Simulation summary

Li2HCl (No. 166), (11-20) surface plane, d_slab = 11.6 Å by DFT-PBEsol -> surface energy 0.3 J/m²